First-principles data

[vdW-DF2] adsorbed CF on the NH-terminated TiN(111) surface, with NH groups occupying all of the next N positions, molecularly adsorbed at 1.08 per nm² (remark: an idealized termination; at best metastable, as a reacted form is lower in r2SCAN+rVV10; a bond of the surface opens): d_min(C_ads-Ti_surf) = 2.17 Å